Within DFT-HSE06, the (0001) surface of Pu$_{2}$TaRh$_{9}$ (P$\bar{3}$m1) (d$_{slab}$ = 20.4 Å) is found to have a calculated E$_{g}$ of 0.00 eV.
Within HISS, the (110) surface of LiGaSi (F-43m) (4.1 Å film) is found to have a calculated E$_{g}$ of 0.42 eV.
Within HISS, Sc$_{4}$CSe$_{3}$ (Cmmm) is found to have a calculated E$_{g}$ of 0.00 eV.
Within DFT-r2SCAN, GaAl$_{4}$As$_{4}$Sb (C2) is found to have a calculated E$_{g}$ of 1.30 eV.
Within PBEsol+DMFT, the (100) surface of NbFeNi$_{2}$ (I4/mmm) (d$_{slab}$ = 7.2 Å) is found to have a calculated E$_{g}$ of 0.00 eV.
The (11$\bar{2}$0) surface of Cd$_{2}$HgZn$_{2}$Se$_{5}$ (R3m) (d$_{slab}$ = 8.3 Å) was studied in SG4, where its calculated E$_{g}$ equals 1.30 eV.
PtCuAl (P$\bar{3}$m1) was studied in DFT-HSE06, where its calculated E$_{g}$ equals 0.00 eV.
Within rVV10, Ba$_{2}$SnBi$_{2}$ (C2/m) is found to have a calculated E$_{g}$ of 0.00 eV.
Within HISS, the (110) surface of Ti$_{3}$IrRh$_{2}$ (P4/mmm) (d$_{slab}$ = 8.2 Å) is found to have a calculated E$_{g}$ of 0.00 eV.
Ba$_{3}$Sr$_{2}$CaPd$_{3}$Ag$_{3}$ (C2) was studied in DFT-HSE06, where its calculated E$_{g}$ equals 0.00 eV.
The (001) surface of Ni$_{2}$Cu (I4$_{1}$/amd) (d$_{slab}$ = 10.5 Å) was studied in DFT-r2SCAN, where its calculated E$_{g}$ equals 0.00 eV.
The (11$\bar{2}$0) surface of MgCd$_{3}$Se$_{3}$Te (P3m1) (d$_{slab}$ = 6.5 Å) was studied in HISS, where its calculated E$_{g}$ equals 2.92 eV.
As measured, GaAs (phase not stated) has a band gap of 1.43 eV (low-temperature grown). Within DFT-r2SCAN, the (100) surface of gallium arsenide (P4$_{2}$/mnm) (d$_{slab}$ = 17.3 Å) is found to have a calculated E$_{g}$ of 1.31 eV.
La$_{2}$AuZnSi$_{2}$ (P$\bar{6}$m2) was studied in DFT-HSE06, where its calculated E$_{g}$ equals 0.00 eV.
BaIrGa$_{2}$ (P6$_{3}$/mmc) was studied in DFT-r2SCAN, where its calculated E$_{g}$ equals 0.00 eV.
In4AlAs4Bi (Cm) was studied in r2SCAN-L, where its calculated E$_{g}$ equals 0.00 eV.